According to PBEsol on HSE06 geometries, the complex formed by Al on the Zr site and Ga on the Zr site in monoclinic ZrO2 (charge -1, spin 1/2, about C1 symmetry, nucleus: Zr with 7 O at 2.05 to 2.35 Å, 4.89 Å from the atom with the most spin) (remark: this charge is never the stable one; the isotropic part is numerically unsure by about 3 MHz; the isotropic part lacks core polarization) has an isotropic hyperfine parameter a for zirconium-91 of -2.77 MHz.